Computed values

When Cl-adsorbed Pd(110) (θ = 9.3 Cl/nm², initially adsorbate-free surface) (simulation cell with a 0.86 nm² cross-section parallel to the surface) is calculated with r2SCAN+rVV10 (remark: a rebuilt layer, which a real surface needn't reach; from a provisional projection; its electronic state is in doubt; r2SCAN+rVV10's magnetism here may be an artefact), the ICOHP(Cl-Pd), mean for added Cl bonded to 2 Pd is -2.09 eV and the average covalent bond order ICOBI between Cl and Pd for newly added Cl bonded to 2 Pd is 0.33.